Mo<sub>2</sub>WO<sub>6</sub> (P4<sub>2</sub>/mnm, tetragonal)
functional: r2SCAN+U
formation energy: -2.10 eV/atom

CuIn3P2S2 (P-4m2)
functional: r²SCAN
formation energy: -0.49 eV/atom

BiHgW<sub>2</sub>Nb<sub>2</sub>Ti<sub>2</sub> (Cmcm, orthorhombic)
functional: r²SCAN
formation energy: -0.07 eV/atom

Ti<sub>2</sub>Ta<sub>2</sub>C<sub>2</sub>Bi (P6<sub>3</sub>/mmc, hexagonal)
functional: r²SCAN
formation energy: -0.61 eV/atom

PtBa<sub>3</sub>Te<sub>2</sub> (Fddd, orthorhombic)
functional: r²SCAN
formation energy: -1.63 eV/atom

Zr<sub>15</sub>Hf<sub>4</sub>LuLiO<sub>39</sub> (P1, triclinic)
functional: r²SCAN
formation energy: -3.65 eV/atom

LaGaSb2 (Cmcm)
functional: r2SCAN+rVV10
formation energy: -0.85 eV/atom

Ta<sub>2</sub>BeBi<sub>2</sub>O<sub>9</sub> (Cc, monoclinic)
functional: r²SCAN
formation energy: -2.42 eV/atom

SnRaO<sub>3</sub> (P6<sub>3</sub>/mmc, hexagonal)
functional: r²SCAN
formation energy: -2.33 eV/atom

AlVFe<sub>2</sub> (P-3m1, trigonal)
functional: r²SCAN
formation energy: -0.23 eV/atom

Sn<sub>8</sub>HgIr<sub>9</sub>Sb<sub>2</sub> (P-3m1, trigonal)
functional: r²SCAN
formation energy: -0.19 eV/atom

V<sub>2</sub>SiO<sub>4</sub> (Fd-3m, cubic)
functional: r²SCAN
formation energy: -2.62 eV/atom

Ti<sub>30</sub>YC<sub>31</sub> (R-3, rhombohedral)
functional: r²SCAN
formation energy: -0.93 eV/atom

Fe10BeZn (P4/mmm)
functional: r²SCAN
formation energy: 0.00 eV/atom

Au<sub>3</sub>PdMo<sub>4</sub>C<sub>2</sub> (P-3m1, trigonal)
functional: r²SCAN
formation energy: 0.01 eV/atom

TcNi<sub>4</sub>Mg<sub>14</sub>LiO<sub>20</sub> (P2<sub>1</sub>/m, monoclinic)
functional: r2SCAN+U
formation energy: -2.54 eV/atom

Sn<sub>8</sub>Zn<sub>15</sub>GeO<sub>32</sub> (C2/m, monoclinic)
functional: r2SCANh
formation energy: -1.68 eV/atom

Fe<sub>3</sub>LaSi<sub>2</sub> (P6<sub>3</sub>/mmc, hexagonal)
functional: r²SCAN
formation energy: -0.46 eV/atom

Al<sub>2</sub>FeLi<sub>3</sub>O<sub>6</sub> (P4<sub>3</sub>2<sub>1</sub>2, tetragonal)
functional: r2SCAN+U
formation energy: -2.64 eV/atom

Ti<sub>14</sub>Ge<sub>3</sub>N<sub>12</sub> (P-6m2, hexagonal)
functional: r²SCAN
formation energy: -1.68 eV/atom

Pd<sub>5</sub>B<sub>2</sub> (C2/c, monoclinic)
functional: r²SCAN
formation energy: -0.26 eV/atom
experiment: formation enthalpy -179.3 kJ/mol (Mn5C2 type)

GaTc₃Tb₂ (R3̄m)
functional: r²SCAN
formation energy: -0.38 eV/atom

Be4TeS3 (Pmc21)
functional: HSE06
formation energy: -0.95 eV/atom

SnCa<sub>2</sub>S<sub>4</sub> (Pbam, orthorhombic)
functional: r2SCAN+rVV10
formation energy: -1.63 eV/atom